Compound; System; Functional; Remark; Result
In vacancy near the Al2O3/As-terminated In0.5Ga0.5As(001) interface; depth 8.4 Å in In0.5Ga0.5As from interface 2, the lower (001) In0.5Ga0.5As face, As-terminated, in contact with Al2O3, bonded to 4 As; TASK; "one site in one model; a metastable level in HSE06; the defect moves or rebonds away from this site; not converged with the cell's size; the same calculation in HSE06 missed its lab check"; trap energy E_T − E_V for the +1/0 transition, with respect to the In0.5Ga0.5As valence band 0.57 eV
an In vacancy near the interface of pseudomorphic In0.5Ga0.5As on InP(001); 5.1 Å into the In0.5Ga0.5As from interface 1, at a site bonded to 4 As; DFT (r2SCAN); "one site in one model; one charge is only metastable; the same calculation in HSE06 missed its lab check"; trap energy E_T − E_V for the -2/-3 transition, with respect to the In0.5Ga0.5As valence band 0.41 eV